Calculated properties

crystal	space group	case	functional	d_max from Ge to its first coordination shell [Å]	strain component in the direction normal to (001) [%]
Cu2GeS2Se	Imm2	+0.5% (001) biaxial strain	r2SCAN	2.467	-0.600
Ge4Sn2S4TeSe	Cm	-0.5% (001) biaxial strain	PBEsol	2.920	0.177